FePtNi2 (Pmmm), (110) surface, 8.4 Å film
functional: EAM (force field)
E_surf: 2.19 J/m2

BiSbO2Br2, two-dimensional (2D) nanosheet
functional: r2SCAN meta-GGA
IP: 7.00 eV

CdZn5S3Te3 (P3m1), neutral Vac_{Te} (next to 4 Zn), cell size N_atoms = 36
functional: DFT-LDA
average displacement of first-nearest-neighbor atoms away from the defect site: -0.386 angstrom
greatest distance moved by any host atom: 0.665 angstrom

CsKAgBiI2Br4 (I-4m2)
functional: PET-OMAD-S (machine-learned potential)
ΔE_f: -1.11 eV/atom

Y3ScB8 (P6/mmm)
functional: MACE-MPA-0 (machine-learned potential)
cell volume per atom: 11.5 Å³ per atom

LaAs3O9 (C2221), neutral Vac_{O} (site 1 of 5), cell size N_atoms = 26
functional: r2SCAN meta-GGA
computed largest energy gap near the Fermi level: 2.604 eV
computed E_LUMO − E_HOMO: 2.604 eV

Mn2CoNi (P4/mmm)
functional: MEAM (force field)
remark: doubtful: it relaxed to a cell whose proportions differ from the given one's by over 8%
elastic stiffness coefficient c11: 110.0 GPa
elastic stiffness coefficient c12: 225.7 GPa
elastic stiffness coefficient c13: 156.1 GPa
elastic stiffness coefficient c33: 216.2 GPa
elastic stiffness coefficient c44: 88.76 GPa

wurtzite zinc sulfide (10-10) surface (P63mc), thickness t = 10.0 Å
functional: WC
IP: 6.09 eV
experimental value: ZnS (phase not stated): ionisation energy 7.5 eV (photothreshold)

beta-platinum(II) iodide (001) surface (P21/c), thickness t = 10.2 Å
functional: HSE06@PBE
computed E_g^dir: 1.266 eV

HfSnO4 (Cmmm)
functional: MACE-MPA-0 (machine-learned potential)
cell volume per atom: 12.7 Å³ per atom

Mg2AsI (R3m), (11-20) surface, 11.2 Å film
functional: PW91
remark: doubtful: it includes the strain energy of another functional's geometry
E_surf: 0.30 J/m2

SrAg2 (110) surface (Imma), thickness t = 8.2 Å
functional: PBE+D3(BJ)
workfunction: 3.24 eV

Cs2PtCl3I3 (11-20) surface (R3m), thickness t = 4.0 Å
functional: DFT (PBE)
E_surf: 0.08 J/m2

HfSiO4 (hafnium silicate) (Pmn21), (100)-oriented surface, thickness t = 6.0 Å
functional: revPBE
computed E_gap: 4.04 eV
experimental value: bulk HfSiO4 (amorphous): band gap 6.0 eV

Pt3Se4Te2 (P3m1), In_{Pt} (site 3 of 3), substituted fraction x = 1/12
functional: DFT (PBE)
D(E) averaged from about 0.4 eV below to about 0.4 eV above E_F: 0.274 states/eV per atom

TaNbW2O8 (010) surface (Cmmm), thickness t = 10.4 Å
functional: DFT (PBE)
D(E) averaged from about 0.2 eV below to about 0.2 eV above E_F: 0.459 states/eV per atom

PdZnP4 (Pc), Au_{Pd}, substituted fraction x = 1/4
functional: DFT-LDA
computed largest energy gap near the Fermi level: 0.545 eV
computed E_LUMO − E_HOMO: 0.000 eV

hexagonal gadolinium oxide (0001) surface, thickness t = 11.7 Å
functional: DFT (PBEsol)
E_surf: 0.86 J/m2

RuAl2 (I4/mmm), Cu_{Ru}, substituted fraction x = 1/9
functional: WC
computed E_LUMO − E_HOMO: 0.000 eV

TiFeB2 (100) surface (Pmn21), thickness t = 6.0 Å
functional: DFT (PBE)
remark: not the ground state
workfunction: 4.29 eV

Ti2IrNiGe2 (100) surface (Pmn21), thickness t = 7.7 Å
functional: r2SCAN meta-GGA
E_surf: 2.17 J/m2

Ta3TiSi8 (C222), As_{Si} (next to 5 Si, 3 Ta and 2 Ti), 12.5% As doping
functional: r2SCAN meta-GGA
D(E) averaged from about 0.4 eV below to about 0.4 eV above E_F: 0.268 states/eV per atom

YTh3N4 (Pm-3m)
functional: DFT (PBEsol)
cell volume per atom: 16.3 Å³ per atom

MgSn3O4 (Pmm2), neutral Vac_{Sn} (site 1 of 2), 32-atom supercell, elemental reference states
functional: r2SCAN+D3(BJ)
E_form: 3.02 eV